First-principles data

Calculations on ordered Mg<sub>0.2</sub>Zn<sub>0.8</sub>Se<sub>0.8</sub>Te<sub>0.2</sub> (space group Cm, no. 8) with PBEsol yield a ΔH<sub>f</sub> of -0.71 eV atom⁻¹.
Calculations on ordered Al<sub>0.25</sub>In<sub>0.75</sub>P (space group Pm-3m, no. 221) with PET-OMat-S (machine-learned potential) yield a ΔH<sub>f</sub> of -0.02 eV atom⁻¹.
Calculations on ordered SnSb<sub>1.5</sub>As<sub>1.5</sub> (space group Fmm2, no. 42) with PBEsol yield a ΔH<sub>f</sub> of -0.01 eV atom⁻¹.
With r2SCAN, we obtain for AlCdLuSe<sub>3</sub>Te (space group P1, no. 1) a ΔH<sub>f</sub> of -1.09 eV atom⁻¹.